First-principles data

We ran r²SCAN+D3(BJ)-ATM on SrBeAsH (P3m1) and found that its orientationally averaged electronic relative permittivity ε_r,∞ is 7.749 and its directionally averaged long-wavelength refractive index is 2.784.
When Cu3TaSe2Te2 (Cmm2) is calculated with PBEsol (remark: without LO-TO splitting), the highest optical phonon frequency at Γ is 273 cm^-1.
When InAl4N5 (Imm2) (-3% biaxial strain in the (001) plane) is calculated with r2SCAN, the strain-induced change in total energy is 18.90 meV atom⁻¹ and the mean in-plane stress (negative in compression) is -9.126 GPa.
We ran r2SCAN on magnesium metastannate (MgSnO3) (Amm2) and found that its highest Γ-point phonon frequency of the simulation cell is 763.1 cm^-1.